{"formula": "TaW7N8", "sg": "Pm", "case": "Ti substituting for W (site 1 of 7), 1 in 14", "xc": "PET-OMAD-S (machine-learned potential)", "substitution energy [eV]": -4.08}